* amorphous In-Ga-Zn-O (In:Ga:Zn = 1:3:6), O atom (bonded to 1 Ga and 3 Zn; 3.59 Å from the defect) at an O vacancy (charge 0; the missing O was bonded to 1 In, 1 Ga and 2 Zn; nearest metals Ga at 1.7 Å, Zn at 1.7 Å, Zn at 1.9 Å, In at 2.8 Å and Ga at 3.5 Å): r2SCAN meta-GGA (remark: such values missed their lab check; a learned potential made the glass) ¹⁷O quadrupolar coupling constant C_Q 4.06 MHz, η (EFG) 0.64
* SiO₂ (amorphous), reaction Si-O + CH3OH → Si-OCH3 + H-O of one molecule with one Si-O bond, one site chosen for a low-lying TS, d(Si–O) = 1.63 Å, ∠Si–O–Si = 125°, 4 O on the attacked Si, 2 Si on the leaving O: transition-state theory on r²SCAN+rVV10 (remark: not checked against measurements; a learned potential made the glass; no tunnelling or back reaction) log10 prefactor (s⁻¹, incl. ZPE term, 25 °C) 14.8, intrinsic rate constant at 400 °C with the molecule in place at the bond (log10 of the value in s⁻¹) 10.0, log10 of the rate in s⁻¹, normalized per bond, at the equilibrium gas loading for 1 bar and 400 °C 2.4, log10 prefactor (s⁻¹, incl. ZPE term, 400 °C) 13.7, intrinsic rate constant at 900 °C with the molecule in place at the bond (log10 of the value in s⁻¹) 11.2, log10 of the rate in s⁻¹, normalized per bond, at the equilibrium gas loading for 1 bar and 900 °C 3.3
* cyclo[CCHCHCHCH]* ⟶ CHCHCHCHC* on RhAl(110) with mixed Al/Rh termination: optB88-vdW//rev-vdW-DF2 (remark: the same calculation in rev-vdW-DF2 missed its lab check; the saddle has no imaginary mode on a rigid slab) transition-state energy relative to the adsorbed reactant 1.17 eV
* loss of one H atom from adsorbed BH₃ to the Rh(111) surface, leaving BH₂* and H*, at a chlorine precoverage of 7.0 atoms per nm², simulation cell of 1.01 nm² in the surface plane: RPBE//rev-vdW-DF2 transition-state energy relative to the adsorbed reactant 0.02 eV, E_a,rev (from separately adsorbed products) 0.30 eV, E_TS(covered) − E_TS(clean), both relative to the gas phase 1.32 eV
* a-Ga₂O₃, Ga atom (bonded to 5 O at 1.84 to 2.01 Å), quenched, defect-free, sample ID 4: LAK on r²SCAN geometries (remark: such values missed their lab check; a learned potential made the glass) nuclear quadrupole coupling constant C_Q of ⁷¹Ga -10.8 MHz
* (3NH₂ + NH₃)/AlN(0001) with one adsorbate on each top-layer Al, C atom (in C4HF5; bonded to H and 2 C) of reacted hexafluorobutadiene (split into C4HF5 (with H from the slab, on N) and F (with no bond to the surface)), at a coverage of 1.00/nm²: PBEsol ΔSCF on r²SCAN+rVV10 geometries (remark: not checked against measurements; the slab has an unscreened polarization field; other products may be lower) core-level C 1s binding-energy shift (relative to C bonded to 2 C and F in gaseous C4F6) -5.26 eV
* amorphous WO₃ with 4.1 OH/nm² (model of the native oxide on W), MoOF4 adsorbed, lateral cell area: 1.46 nm²: ωB97M-V//r²SCAN+rVV10 (remark: not checked against measurements; one patch of a glass that a learned potential made) molecular ΔE_ads (negative for binding) -1.04 eV
* β-Si₃N₄ (0001) with surface densities of 6.0 nm⁻² for NH₂ and 6.0 nm⁻² for NH, C atom (in C3H12HfN3; bonded to 3 H and C) of the adsorbed product of the step N-Hf(NH2)(NEtMe)2* + NH3 → N-Hf(NH2)2(NEtMe)* + HNEtMe (earlier: Hf(NEtMe)4 binds at N-H and loses NEtMe as HNEtMe, then NH3 replaces the grafted group's NEtMe with NH2, releasing HNEtMe), at a coverage of 0.67/nm²: PBEsol ΔSCF on r²SCAN+rVV10 geometries (remark: its lab check passed, but had no case like this; the product may have lower forms) C 1s binding energy (referenced to the vacuum level of the adsorbate-free surface, calibrated to one measured line) 288.50 eV